{"compound": "c-In2O3", "system": "Mo-on-In substitution complexed with the O self-interstitial (Mo_In–O_i), charge 0, spin 1/2, on the In site with 6 O at a mean 2.19 Å, about C1 symmetry, nucleus: In with 6 O at 2.12 to 2.22 Å, 3.32 Å from the atom with the most spin", "method": "r2SCAN on HSE06 geometries", "remark": "the sign means little, as η is near 1", "quadrupolar coupling constant C_Q of ¹¹⁵In [MHz]": -121}
{"compound": "C", "space_group": "Fd-3m", "system": "In on a lattice site (In_C), charge 0, spin 1/2, about C3v symmetry, nucleus: In with 12 C at 1.89 to 2.61 Å, part of the defect, 1.95 Å from the atom with the most spin", "method": "hybrid DFT (HSE06)", "quadrupolar coupling constant C_Q of ¹¹⁵In [MHz]": 811, "electric field gradient asymmetry parameter": 0.00, "atomic spin population (Voronoi partitioning) [electrons]": 0.077, "site-projected net spin of s character (PAW sphere) [electrons]": -0.007, "p-projected spin magnetization within the atom's PAW sphere [electrons]": 0.127, "d-orbital spin population in the atom's PAW sphere [electrons]": 0.043}